First-principles data

the elementary step Al(CH₃)₂* → Al(CH₃)* + CH₃* on θ-CuAl₂(001) with Al termination was studied in harmonic transition-state theory on optB88-vdW//rev-vdW-DF2 (remark: the same calculation in rev-vdW-DF2 missed its lab check on barriers), where its base-10 logarithm of the forward reaction rate constant in s⁻¹ at 200 °C equals 12.2, its base-10 logarithm of the forward reaction rate constant in s⁻¹ at 300 °C equals 12.3, its base-10 logarithm of the forward reaction rate constant in s⁻¹ at 400 °C equals 12.4 and its log10(k_rev/s⁻¹) at 300 °C, per site at unit coverages equals 9.1. N₂ on the (111) surface of iridium was studied in rev-vdW-DF2, where its adsorption zero-point energy difference, adsorbed minus free state equals 0.07 eV, its net Bader charge of the adsorbate equals -0.17 e, its adsorbate-induced work function change, one adsorbate per 1.03 nm² equals -0.07 eV and its highest harmonic vibrational frequency of the adsorbate equals 2157 1/cm. Within transition-state theory on optB88-vdW//r2SCAN+rVV10 (no better than guessing on published processes), the initial uptake of (1-ethyl-1,4-cyclohexadiene)(ethylbenzene)ruthenium after the inhibitor butanal (100 Pa; a layer with a one-molecule gap in each cell wherever it stays) on clean Ru(0001) vs. methylated amorphous SiO₂ as a proxy for SiOCH, with Si-CH₃ and OH densities of 2.8 and 1.4 nm⁻² (P_prec = 10 Pa) (remark: r2SCAN+rVV10 missed its lab check on sticking probabilities; first steps on ideal surfaces, not a film's selectivity; one patch of a glass that a learned potential made; the limits are for a further step that takes 1 s or no time; the slab may have a lower form; this approach missed its lab check on selectivity; uptake on Ru(0001) is rough; uptake on SiOCH may be too low) is found to have a lower bound on the base-10 logarithm of the uptake rate on Ru(0001) relative to SiOCH at 150 °C of -1.8, a lower bound on the base-10 logarithm of the uptake rate on Ru(0001) relative to SiOCH at 250 °C of -1.0, a lower bound on the base-10 logarithm of the uptake rate on Ru(0001) relative to SiOCH at 350 °C of -0.5, an upper end of the range of log10(rate on Ru(0001) / rate on SiOCH) for uptake at 150 °C of 0.2, an upper end of the range of log10(rate on Ru(0001) / rate on SiOCH) for uptake at 250 °C of 3.2 and an upper end of the range of log10(rate on Ru(0001) / rate on SiOCH) for uptake at 350 °C of 4.4. Within RPBE ΔSCF on r2SCAN+rVV10 geometries, a C atom (bonded to 2 H and 2 C) of intact adsorbed (2,4-dimethylpentadienyl)(ethylcyclopentadienyl)ruthenium on clean Ru(0001) (surface concentration Γ = 0.99 nm⁻²) (remark: not checked against measurements; partly dissociated, with a bond stretched by over 18%; the hole is probably overscreened in this small cell; a charge-transfer final state, so the main line may lie higher) is found to have a core-level C 1s binding-energy shift (relative to C bonded to 2 H and 2 C in gaseous Ru(EtCp)(dmpd), after adding the adsorbate-free surface's work function) of -0.19 eV. Within r2SCAN+rVV10, Mo(CO)6 adsorbed on Mo(110), with half a layer of O in threefold hollows (2×1) (1.12 nm² cell) is found to have a change in the cell's dipole moment on adsorption (positive if its positive end points outward) of -0.10 e Å, an adsorption-induced work function change of 0.16 eV, a zero-point energy correction to the adsorption energy of -0.01 eV and a harmonic ΔS of adsorption at 250 °C and 1 bar of -205 J/(mol K). Within r²SCAN, a free-standing 2.41 nm thick (100) film of CoSi (space group P213) (44 atomic layers, both faces Co/Si-terminated and cut 0.87 Å above the next Co/Si layer, 300 K, current along the more conductive in-plane <100> axis, by projection on atomic spheres) (remark: magnetic here, unlike the bulk, perhaps spuriously; functionals differ widely on its moments) is found to have a relative contribution of atomic layer 7 from the top (silicon) to the ballistic conductance of 0.4 %, a relative contribution of atomic layer 8 from the top (cobalt) to the ballistic conductance of 4.7 %, a relative contribution of atomic layer 9 from the top (cobalt) to the ballistic conductance of 4.2 %, a relative contribution of atomic layer 10 from the top (silicon) to the ballistic conductance of 0.2 %, a relative contribution of atomic layer 11 from the top (silicon) to the ballistic conductance of 0.2 % and a relative contribution of atomic layer 12 from the top (cobalt) to the ballistic conductance of 2.9 %. the gas-phase dissociative electron attachment e⁻ + Si(nBu)Cl2 → SiCl2⁻ + nBu was studied in B2GP-PLYP-D3(BJ)//ωB97X-D3(BJ) (remark: not checked against measurements), where its 0 K thermochemical threshold energy equals 0.79 eV. Within ωB97M-V/SMD//B3LYP-D4, Si-H bond cleavage in SiH(GeH₃)F-H (SiGe cluster model) by aqueous OH⁻ (3 additional explicit water molecules, 1 M etchant, associative mechanism) (remark: this method missed its lab check) is found to have a ΔGRC relative to isolated reactants (T = 25 °C) of 33.5 kJ/mol, a Gibbs energy change from the separated reactants to the first intermediate (adduct) at 25 °C of -24.3 kJ/mol, a second-intermediate free energy referenced to the free reactants (bond broken, entering group bonded to the centre, 25 °C) of 12.6 kJ/mol and a ΔG(separated reactants → product complex) at 25 °C of -99.3 kJ/mol. A Sb atom (bonded to 3 H) of gaseous antimony trihydride (SbH3) (isolated molecule) was studied in r2SCAN on r2SCAN+rVV10 geometries, where its ground-state partial charge on Sb from Bader analysis equals 0.92 e and its net Bader charge of the core-ionized antimony atom, core-hole charge included equals 1.24 e. Within HSE, interstitial oxygen in amorphous indium gallium zinc oxide (In:Ga:Zn = 2:3:1) (where, in charge state 0, a peroxide bond joins an O with 2.16 and 2.26 Å bonds to In and an O with 2.16 and 2.24 Å bonds to In, EF at the conduction band bottom, referenced to half the energy of O₂) (remark: a learned potential made the glass; not checked against measurements, and a related check on crystals missed; a single hole may be bound too weakly; one site in one model) is found to have an E_form, charge state -1 of -0.16 eV. Within DD-r2SCAN, Hg substituting for Ga in monoclinic Ga₂O₃ (Ga sublattice position coordinated by 6 O atoms, mean separation 2.00 Å, total spin magnetization 1 μB (charge state 0), 0 μB (charge state -1)) (remark: such barriers missed their lab check, and real ones can be far lower) is found to have a classical e⁻ capture barrier (CCD curve crossing, q_initial = 0) of 1.06 eV and an Eb (Marcus), electron capture, q = 0 of 1.24 eV. a C dangling bond (backed by three Si, a C adatom over a second-layer C) near the interface of SiO2 on the polar faces of 4H-SiC (model 2) (0.4 Å into a-SiO₂ from interface 1, SiO₂/4H-SiC(0001) (Si face)) was studied in HSE (remark: one site in one model), where its total spin moment in charge state +1 equals 0.00 μB, its shortest bond length of the C atom, to C, charge state +1 equals 1.685 Å and its IAO atomic charge of C for the defect in charge state +1 equals -0.63 e.